First-principles data

Q: What does GW (G₀W₀@PBE) give for LiNO₃ (#167) (uniaxial strain ∥ [11-20]: +1%)?
A: The calculated E_gap is 6.68 eV.

Experimentally, unstrained ZnIn2Te4 (I-4) has a smallest direct gap of 1.87 eV (reflectivity).
Q: What does HSE06@PBE give for ZnIn2Te4 (I-4) (+1% biaxial strain in the (001) plane)?
A: The calculated smallest direct gap is 1.653 eV.

Task: estimate the r2SCAN meta-GGA result for Ga₂AlAs₂Sb (#156).
Answer: elastic constant C33 138.5 GPa, elastic constant C44 36.28 GPa, polycrystalline Poisson's ratio ν (Hill average) 0.243, calculated Vickers hardness (empirical relation) 6.251 GPa, polycrystalline longitudinal elastic wave velocity vl 5.001 km/s and speed of sound (shear waves, polycrystal) 2.913 km/s

Q: What does HSE06 hybrid DFT give for TiVO₄ (#119) (initial space group Imm2)?
A: The net spin moment is 0.17 μB/atom.

Q: What does GGA-PBEsol give for WS₂ (#14) (uniaxial strain ∥ [001]: -3%)?
A: The mean lateral strain ε_lat is 0.405 %.

Task: estimate the DFT-LDA result for Nb5SiC6 (P31m).
Answer: enthalpy of formation -0.24 eV per atom

Task: estimate the GGA-PBEsol result for SiGe (#194).
Answer: volume 21.4 Å^3/atom

Task: estimate the HSE06@PBE result for Y₂GaAlN₄ (#8).
Answer: calculated E_gap 2.41 eV

Task: estimate the SevenNet-0 (machine-learned potential) result for Sr₂HfTiO₆ (#38) (remark: without LO-TO splitting).
Answer: top zone-centre optical mode 745 cm^-1

Task: estimate the SCAN result for Ti3Co3Ge2Si (P-62m) (remark: doubtful: the average over energy may be far from the value at the Fermi level itself, and can even change the other way).
Answer: D(E) averaged from about 0.2 eV below to about 0.2 eV above EF 0.622 states/eV per atom

Q: What does PBE+D3(BJ) give for NaLiH₂ (#123) (biaxial ε∥ = -2%, (001) plane)?
A: The direction-averaged hole mass mh (harmonic mean) is 0.637 m0, the E_strain is 2.261 meV atom⁻¹ and the average in-plane normal stress (+ tensile, − compressive) is -1.723 GPa.

Task: estimate the GGA-PBE result for PbSi₇C₈ (#156).
Answer: calculated smallest direct gap 0.791 eV